DFT results

non-crystalline InGaZnO<sub>4</sub>, Ga atom (bonded to 4 O; 3.73 Å from the defect) at an O vacancy holding one H (charge -1; as H on metal; the missing O was bonded to 2 In and 1 Ga; nearest metals In at 1.9 Å, In at 2.5 Å, Ga at 3.1 Å, Ga at 3.7 Å and Ga at 3.8 Å) by r2SCAN meta-GGA (remark: not checked against measurements; a learned potential made the glass; it may ionize in a larger cell; metals trap two of the electrons, and in HSE06 such forms are almost never as stable as charge +1; without the cell's charged background, about 0.2 eV higher per unit of positive charge; with the core hole its sign may differ) → initial-state Ga 1s core-level binding energy shift relative to the Ga average in the defect-free film -0.40 eV, ΔE<sub>B</sub>(Ga 1s, initial state) with respect to the same site in the defect-free cell 0.05 eV